Formula	Case	Theory	Quadrupolar coupling constant CQ for nitrogen-14 [MHz]	Local spin population from Voronoi analysis [electrons]
wurtzite AlN	complex formed by a native N interstitial and Hf on the Al site, charge +1, spin 1/2, about C1 symmetry, nucleus: N with 4 Al at 1.86 to 1.90 Å, 3.68 Å from the atom with the most spin, mean of 2 alike	r2SCAN on HSE06 geometries	-0.41	0.033